| Crystal | Space group | System | Theory | Result |
|---|---|---|---|---|
| cubic CaRhSi | P2_13 | - | r²SCAN | magnetic moment per atom 0.00 μB/atom |
| Cr7B10 | Cmmm | compare: elements | GGA-PBEsol | PBEsol band gap 0.00 eV |